{"formula": "periclase (MgO)", "case": "rhodium on the magnesium site (Rh_Mg), each chemical potential set to the energy per atom of the pure element", "xc": "r2SCAN with HSE06 band edges", "remark": "not checked against measurements", "defect formation energy E^f for a mid-gap Fermi level [eV]": 5.30, "preferred defect charge q with the electron chemical potential at mid-gap [e]": 1}
{"formula": "rutile TiO2", "case": "interstitial lithium (Li_i), each chemical potential set to the energy per atom of the pure element", "xc": "r2SCAN with HSE06 band edges", "remark": "a lower state may be missing; not checked against measurements", "defect formation energy E^f for a mid-gap Fermi level [eV]": -2.61, "preferred defect charge q with the electron chemical potential at mid-gap [e]": 1}
{"formula": "cubic TiSrO3", "sg": "Pm-3m", "case": "indium on the titanium site (In_Ti), each chemical potential set to the energy per atom of the pure element", "xc": "rev-vdW-DF2 with HSE06 band edges", "remark": "not checked against measurements", "defect formation energy E^f for a mid-gap Fermi level [eV]": 6.30, "preferred defect charge q with the electron chemical potential at mid-gap [e]": -1}
{"formula": "ZB InP", "case": "interstitial argon (Ar_i), each chemical potential set to the energy per atom of the pure element", "xc": "r2SCAN+rVV10 with HSE06 band edges", "remark": "a lower state may be missing; not checked against measurements", "defect formation energy E^f for a mid-gap Fermi level [eV]": 3.72, "preferred defect charge q with the electron chemical potential at mid-gap [e]": 0.00}
{"formula": "gamma-InSe", "case": "interstitial sodium (Na_i), each chemical potential set to the energy per atom of the pure element", "xc": "rev-vdW-DF2 with HSE06 band edges", "remark": "a lower state may be missing; not checked against measurements", "defect formation energy E^f for a mid-gap Fermi level [eV]": -1.09, "preferred defect charge q with the electron chemical potential at mid-gap [e]": 1}
{"formula": "Al2MgO4 spinel", "sg": "Fd-3m", "case": "interstitial arsenic (As_i), each chemical potential set to the energy per atom of the pure element", "xc": "rev-vdW-DF2 with HSE06 band edges", "remark": "a lower state may be missing; an unsure finite-size correction; not checked against measurements", "defect formation energy E^f for a mid-gap Fermi level [eV]": 8.15, "preferred defect charge q with the electron chemical potential at mid-gap [e]": 3}
{"formula": "CuAu-ordered Ga0.5Al0.5As", "case": "platinum on the gallium site (Pt_Ga), ordered compound, μi set to the pure elements", "xc": "HSE", "remark": "a hybrid suits this metal reservoir poorly; not checked against measurements", "defect formation energy E^f for a mid-gap Fermi level [eV]": 2.02, "preferred defect charge q with the electron chemical potential at mid-gap [e]": -1, "E_f(q = +1, EF = E_VBM) [eV]": 1.79, "E_f(q = 0, EF = E_VBM) [eV]": 2.12, "E_f(q = -1, EF = E_VBM) [eV]": 2.94, "E_f(q = -2, EF = E_VBM) [eV]": 4.44}
{"formula": "HfZrO4", "sg": "P21", "case": "interstitial As, an ordered alloy, in the growth that favours it most, with chemical potentials relative to the elements of 0 eV for As", "xc": "r2SCAN with HSE06 band edges", "remark": "a lower state may be missing; not checked against measurements", "defect formation energy E^f for a mid-gap Fermi level [eV]": 6.48}
{"formula": "wurtzite ZnO", "sg": "P63mc", "case": "titanium on the zinc site (Ti_Zn), each chemical potential set to the energy per atom of the pure element", "xc": "r2SCAN with HSE06 band edges", "remark": "not checked against measurements", "defect formation energy E^f for a mid-gap Fermi level [eV]": -5.18, "preferred defect charge q with the electron chemical potential at mid-gap [e]": 2}
{"formula": "3C-SiC", "sg": "F-43m", "case": "selenium on the carbon site (Se_C), each chemical potential set to the energy per atom of the pure element", "xc": "rev-vdW-DF2 with HSE06 band edges", "remark": "not converged with the cell's size; not checked against measurements", "defect formation energy E^f for a mid-gap Fermi level [eV]": 2.63, "preferred defect charge q with the electron chemical potential at mid-gap [e]": 2}
{"formula": "zinc-blende InAs", "sg": "F-43m", "case": "interstitial boron (B_i), each chemical potential set to the energy per atom of the pure element", "xc": "HSE", "remark": "a lower state may be missing; not checked against measurements", "defect formation energy E^f for a mid-gap Fermi level [eV]": 3.41, "preferred defect charge q with the electron chemical potential at mid-gap [e]": 1, "E_f(q = +3, EF = E_VBM) [eV]": 3.00, "E_f(q = +1, EF = E_VBM) [eV]": 3.19}
{"formula": "GaInZnO4", "sg": "R3m", "case": "selenium on the oxygen site (Se_O), Wyckoff 3a site with 1 Ga + 3 Zn neighbours, mean distance 1.98 Å, chemical potentials set to the elemental phases", "xc": "r2SCAN with HSE06 band edges", "remark": "a lower state may be missing; not checked against measurements", "defect formation energy E^f for a mid-gap Fermi level [eV]": 3.59, "preferred defect charge q with the electron chemical potential at mid-gap [e]": 0.00}